Computed values

tetragonal TiCa2SiO6 (P4/mmm), ordering with P4/mmm symmetry, 33% of pairs unlike / DFT-PBE (remark: doubtful: it includes the strain energy of another functional's geometry) / energy relative to the ordered Fm-3m structure: 58.81 meV per atom
tetragonal Cu5Ag2Mn3 (P4/mmm), (001) plane strained biaxially by +0.8% / DFT-PBEsol / a: 2.837 Å / c lattice constant: 16.35 Å / crystallographic density Dx: 8.814 g cm⁻³ / avg. NN distance rNN: 2.569 Å / shortest center-to-vertex distance in the Mn coordination polyhedron: 2.525 Å / maximum distance from Mn to its first-shell neighbors: 3.105 Å
ilmenite-type BiNaO3, +1.8% shear, axes [11-20] and [1-100] / DFT (LDA) / calculated direct gap Eg,dir: 1.249 eV
trigonal ordered Sn0.2Si0.8C (P3m1) / PET-OMat-S (machine-learned potential) / polycrystalline shear modulus in the Voigt-Reuss-Hill approximation: 152.2 GPa / E_Hill: 355.9 GPa / C11: 390.6 GPa / C12: 81.76 GPa / C13: 49.85 GPa / C33: 469.9 GPa
trigonal Ni2Pt2CoSi4 (P3m1) / SevenNet-0 (machine-learned potential) / polycrystalline shear modulus in the Voigt-Reuss-Hill approximation: 21.54 GPa / E_Hill: 62.18 GPa / C11: 273.0 GPa / C12: 184.1 GPa / C13: 129.8 GPa / C33: 238.0 GPa
orthorhombic CoMg2O3 (Immm) / DFT-r2SCAN / largest atomic spin magnetic moment: 2.620 μB
α-Ti2O3, (10-10) plane strained biaxially by -0.5% / DFT-r2SCAN / calculated band gap: 0.00 eV [experimental value: unstrained Ti2O3 (α, R-3c): band gap 0.1 eV (approximate value)]
hexagonal ordered Na0.5Li0.5Te (P63/mmc), P = 1.5 GPa / DFT-PBEsol (remark: without LO-TO splitting) / top zone-centre optical mode: 211 cm⁻¹